Simulation summary

Formula, System, Method, Remark, Result
fcc Cu(111) / 1 atomic plane of bcc Ta(110) / fcc Cu(111) junction, "listed from the bottom up, matched at 14:10:14 surface cells, strained by up to 2.1%, each crystal's close-packed rows turned from the last one's by 9° then 9°, the two leads aligned", LAK + Landauer transport, the same calculation in r2SCAN missed its lab check on sharp joins of pure metals; an idealized interface; a layer is distorted or partly rebuilt; a lower structure may exist, "specific resistance (resistance × area) 0.995 fΩ m²; average reflection probability R 52.6 %; area-normalised Landauer conductance, G/A 0.5289 ×10¹⁵ S/m²"
L12 Al3Sc(111) / about 10 Å of melt-quenched TiN / L12 Al3Sc(111) junction, "the lowest in energy of 3 small samples, listed from the bottom up, close-packed rows parallel, the two leads twinned", LDA + Landauer transport, the same calculation in r2SCAN missed its lab check on sharp joins of pure metals; a learned potential made the glass; the film has reacted with the leads; its magnetic state is unsure, "specific resistance (resistance × area) 5.17 fΩ m²; average reflection probability R 73.6 %; area-normalised Landauer conductance, G/A 0.1424 ×10¹⁵ S/m²"
the fcc Cu(111) / MnP-type NiSi(010) junction, "listed from the bottom up, matched at 16:3 surface cells, strained by up to 2.4%, each crystal's close-packed rows turned from the last one's by 9°", LAK + Landauer transport, the same calculation in r2SCAN missed its lab check on sharp joins of pure metals; an idealized interface, "specific resistance (resistance × area) 0.808 fΩ m²; average electron reflection coefficient, incident from the bottom Cu 57.5 %; R̄ for electrons incident from the upper NiSi 19.1 %; area-normalised Landauer conductance, G/A 0.4740 ×10¹⁵ S/m²"
the Σ53 (6-41)[11-2] symmetric tilt grain boundary in fcc Rh, -, r2SCAN + Landauer transport, this method missed its lab check, "specific resistance (resistance × area) 0.344 fΩ m²; average reflection probability R 44.5 %; area-normalised Landauer conductance, G/A 1.294 ×10¹⁵ S/m²"